Simulation summary

rev-vdW-DF2 gives the band of the antisymmetric Ti-Cl stretch of Cl bonded to Ti (mixed with the bend of OH bonded to Hf and Ti; Hf-O stretch of OH bonded to Hf and Ti; the higher in wavenumber of 2 such; one mode per cell) at the reacting site after the step Hf-O-H* + TiCl4 → Hf-O-TiCl3* + HCl (earlier: HfCl4 binds at O-H and loses Cl as HCl, then H2O replaces the grafted group's Cl with OH, releasing HCl (three times)) on OH-terminated α-cristobalite SiO<sub>2</sub>(101) with 4.9 single Si-OH groups per nm² (1.6 nm² per periodic cell) (remark: the product may have lower forms) a bond length averaged over the stretching bonds of 2.221 Å.